{"compound": "orthorhombic AgAuO2", "space_group": "Cmcm", "system": "on the lattice of NaAuO2", "method": "DFT-PBEsol", "density of states within about 0.2 eV of the Fermi level [states/eV per atom]": 0.100}
{"compound": "Sc3AlN4", "space_group": "Pm-3m", "system": "at 8 GPa", "method": "LC-ωPBE", "calculated smallest direct gap [eV]": 6.259}
{"compound": "monoclinic TlInTi2O7", "space_group": "C2", "method": "DFT (LDA)", "mean electronic relative permittivity": 5.048, "long-wavelength refractive index (mean over directions)": 2.247}
{"compound": "Cs2Pd2CoS4", "space_group": "Fmmm", "method": "r2SCAN+rVV10", "largest spin moment on one atom [μB]": 1.087}
{"compound": "rhombohedral In5Ga2P5As2", "space_group": "R3m", "system": "-0.75% biaxial strain in the (0001) plane", "method": "DFT-PBEsol", "remark": "without LO-TO splitting", "highest zone-center phonon [cm-1]": 362}
{"compound": "tetragonal Zr6WPt", "space_group": "I4/mmm", "system": "-0.8% uniaxial strain along [110]", "method": "vdW-DF-cx", "density of states within about 0.2 eV of the Fermi level [states/eV per atom]": 1.145}
{"compound": "CaRu2Sb2", "space_group": "I4/mmm", "method": "MS-PBEl", "density of states within about 0.2 eV of the Fermi level [states/eV per atom]": 0.338}
{"compound": "orthorhombic LaYCo", "space_group": "Immm", "system": "at 8 GPa", "method": "DFT-r2SCAN", "remark": "without LO-TO splitting", "highest zone-center phonon [cm-1]": 207}